Calculated properties

compound	space group	method	result
rhombohedral RhPt<sub>2</sub>Ge<sub>3</sub>	R-3c	r²SCAN	bare Drude plasma energy 6.76 eV; minimum principal-axis bare plasma energy ħω_p,min 5.70 eV; position of the lowest plasmon resonance 18.47 eV; −Re(ε)/Im(ε) at a wavelength of 633 nm 0.53; absorptance averaged over the solar spectrum in the opaque limit 35 %; visible light transmission (VLT) through a 10 nm film 32 %
trigonal Zr<sub>2</sub>C	P-3m1	r²SCAN	bare Drude plasma energy 2.80 eV; minimum principal-axis bare plasma energy ħω_p,min 1.98 eV; position of the lowest plasmon resonance 16.10 eV; absorptance averaged over the solar spectrum in the opaque limit 50 %; visible light transmission (VLT) through a 10 nm film 39 %; hyperbolic bandwidth 0.00 eV
tetragonal Sr<sub>2</sub>Mg	P4/mmm	r²SCAN	bare Drude plasma energy 3.43 eV; minimum principal-axis bare plasma energy ħω_p,min 3.05 eV; position of the lowest plasmon resonance 7.99 eV; −Re(ε)/Im(ε) at a wavelength of 633 nm 1.3; absorptance averaged over the solar spectrum in the opaque limit 33 %; visible light transmission (VLT) through a 10 nm film 54 %
orthorhombic Rh<sub>5</sub>PdAl<sub>6</sub>	Immm	r²SCAN	bare Drude plasma energy 4.54 eV; minimum principal-axis bare plasma energy ħω_p,min 4.26 eV; position of the lowest plasmon resonance 19.73 eV; −Re(ε)/Im(ε) at a wavelength of 633 nm 0.16; absorptance averaged over the solar spectrum in the opaque limit 44 %; visible light transmission (VLT) through a 10 nm film 39 %
Ag4Zn	I4/m	r²SCAN	bare Drude plasma energy 9.20 eV; −Re(ε)/Im(ε) at a wavelength of 633 nm 11; absorptance averaged over the solar spectrum in the opaque limit 10 %; visible light transmission (VLT) through a 10 nm film 56 %; hyperbolic bandwidth 0.00 eV; ⟨ε<sub>2</sub>^inter⟩ (800–2500 nm) 6.4
TiSb3S8	R-3m	r²SCAN+rVV10	bare Drude plasma energy 2.89 eV; minimum principal-axis bare plasma energy ħω_p,min 1.07 eV; position of the lowest plasmon resonance 1.35 eV; width of the transparency window above the plasmon 0.00 eV; absorptance averaged over the solar spectrum in the opaque limit 66 %; visible light transmission (VLT) through a 10 nm film 66 %
orthorhombic CaPd<sub>3</sub>Al<sub>5</sub>	Cmcm	r²SCAN	bare Drude plasma energy 4.51 eV; minimum principal-axis bare plasma energy ħω_p,min 3.07 eV; position of the lowest plasmon resonance 14.81 eV; −Re(ε)/Im(ε) at a wavelength of 633 nm 0.98; absorptance averaged over the solar spectrum in the opaque limit 33 %; visible light transmission (VLT) through a 10 nm film 41 %
hexagonal Mg<sub>3</sub>PdAl<sub>3</sub>Si<sub>2</sub>	P-62m	r²SCAN	bare Drude plasma energy 4.46 eV; minimum principal-axis bare plasma energy ħω_p,min 3.99 eV; position of the lowest plasmon resonance 15.86 eV; absorptance averaged over the solar spectrum in the opaque limit 42 %; visible light transmission (VLT) through a 10 nm film 16 %; hyperbolic bandwidth 0.00 eV
NbPdSe5	Cmcm	r²SCAN+rVV10	bare Drude plasma energy 3.30 eV; minimum principal-axis bare plasma energy ħω_p,min 0.56 eV; position of the lowest plasmon resonance 20.30 eV; absorptance averaged over the solar spectrum in the opaque limit 51 %; visible light transmission (VLT) through a 10 nm film 36 %; hyperbolic bandwidth 0.41 eV
orthorhombic FeCo	Imma	r²SCAN	bare Drude plasma energy 7.26 eV; minimum principal-axis bare plasma energy ħω_p,min 7.15 eV; position of the lowest plasmon resonance 8.82 eV; −Re(ε)/Im(ε) at a wavelength of 633 nm 0.04; absorptance averaged over the solar spectrum in the opaque limit 36 %; visible light transmission (VLT) through a 10 nm film 27 %
cubic TbBe<sub>13</sub>	Fm-3c	r²SCAN	bare Drude plasma energy 4.22 eV; position of the lowest plasmon resonance 17.61 eV; absorptance averaged over the solar spectrum in the opaque limit 46 %; visible light transmission (VLT) through a 10 nm film 29 %; ⟨ε<sub>2</sub>^inter⟩ (800–2500 nm) 19
cubic ordered Hf<sub>0.5</sub>Ti<sub>0.5</sub>Zn	Fm-3m	r²SCAN	bare Drude plasma energy 1.93 eV; position of the lowest plasmon resonance 15.72 eV; absorptance averaged over the solar spectrum in the opaque limit 45 %; visible light transmission (VLT) through a 10 nm film 23 %; ⟨ε<sub>2</sub>^inter⟩ (800–2500 nm) 33
Ti4Ru5Ge	P4/mmm	r²SCAN	bare Drude plasma energy 3.42 eV; minimum principal-axis bare plasma energy ħω_p,min 0.97 eV; position of the lowest plasmon resonance 11.41 eV; absorptance averaged over the solar spectrum in the opaque limit 44 %; visible light transmission (VLT) through a 10 nm film 11 %; hyperbolic bandwidth 0.22 eV
In4BiTe2	C2/m	r²SCAN+rVV10	bare Drude plasma energy 3.66 eV; minimum principal-axis bare plasma energy ħω_p,min 2.23 eV; position of the lowest plasmon resonance 13.00 eV; absorptance averaged over the solar spectrum in the opaque limit 45 %; visible light transmission (VLT) through a 10 nm film 29 %; hyperbolic bandwidth 0.00 eV
monoclinic Ca<sub>3</sub>Pt<sub>4</sub>Ga<sub>7</sub>	C2/m	r²SCAN	bare Drude plasma energy 3.90 eV; minimum principal-axis bare plasma energy ħω_p,min 2.79 eV; position of the lowest plasmon resonance 13.96 eV; −Re(ε)/Im(ε) at a wavelength of 633 nm 0.56; absorptance averaged over the solar spectrum in the opaque limit 33 %; visible light transmission (VLT) through a 10 nm film 25 %
rhombohedral La<sub>8</sub>As<sub>3</sub>PS<sub>4</sub>	R-3m	r²SCAN+rVV10	bare Drude plasma energy 4.02 eV; minimum principal-axis bare plasma energy ħω_p,min 3.91 eV; position of the lowest plasmon resonance 1.52 eV; width of the transparency window above the plasmon 0.46 eV; absorptance averaged over the solar spectrum in the opaque limit 56 %; visible light transmission (VLT) through a 10 nm film 68 %